Computed values

1. substitutional hydrogen on an oxygen site (H_O) in amorphous InGaZnO₄, charge +1, H coordinated to Ga at 1.58 Å, nearest-neighbour O of H at 2.75 Å: r2SCAN meta-GGA (remark: a learned potential made the glass; this method's wavenumbers just missed their lab check) highest harmonic wavenumber of H 1822 cm-1, Bader charge of H -0.44 e